Within ωB97M-V//ωB97X-D3(BJ), the gas-phase reaction Hf(MeCp)2(CH3)2 + Si(O)(OSiH3)2 → Hf(OSi(OSiH3)2(cyclo[C(CH3)CHCHCHCH]))(MeCp)(CH3)2 (second reactant: a molecular model of a silanone, which is an Si=O; surface modeled: silica) (remark: not checked against measurements) is found to have a ΔH_rxn at 298 K of -222.5 kJ/mol, a Gibbs free energy of the products relative to the reactants at 100 °C and 1 bar of -156.8 kJ/mol, a Gibbs free energy of the products relative to the reactants at 200 °C and 1 bar of -138.0 kJ/mol, a Gibbs free energy of the products relative to the reactants at 300 °C and 1 bar of -119.3 kJ/mol and a Gibbs free energy of the products relative to the reactants at 400 °C and 1 bar of -100.7 kJ/mol. a Si dangling bond (backed by two N and one O) with Al in place of the Si near the interface of SiO2 on Si3N4 (0.7 Å into the amorphous Si3N4 from interface 2) was studied in hybrid DFT (HSE06) (remark: one site in one model; includes a wider rearrangement of the stack; a hybrid's energy for a metal is a doubtful reference; not checked against measurements), where its passivation reaction energy (negative if exothermic) exchanging atoms with fcc Al and Si (Fermi level at mid-gap of amorphous Si3N4) equals -1.97 eV. A vacant germanium site (Va_Ge) in α-quartz germanium(IV) oxide (net spin 1 μB at charge -3 and 0 μB at charge -4) was studied in DD-r2SCAN (remark: one charge is never the lowest (negative U); an unsure charge correction; one vibration describes it poorly; such values missed their lab check), where its dimensionless Huang–Rhys coupling constant S for the defect relaxing in charge state -3 from its charge -4 geometry equals 160, its ħω_eff, charge state q = -3, along the -3/-4 configuration coordinate equals 16 meV, its dimensionless Huang–Rhys coupling constant S for the defect relaxing in charge state -4 from its charge -3 geometry equals 48, its ħω_eff, charge state q = -4, along the -3/-4 configuration coordinate equals 28 meV, its luminescence band width at 0 K for capture of an electron by the defect with charge -3 equals 0.42 eV and its emission bandwidth at 0 K for hole capture by a center of charge -4 equals 0.51 eV. The ligand transfer F* + SiCl3(CH3) → Cl* + SiFCl2(CH3), which hands Cl to a top Mg atom (originally bonded to 5 F) on MgF2(110) (1.58 nm² cell) was studied in ωB97M-V//r2SCAN+rVV10 (remark: not checked against measurements; the ligand ends on another atom), where its net reaction energy including product desorption, relative to the separated reactants equals -0.18 eV and its desorption energy of the gaseous reaction product equals 0.52 eV.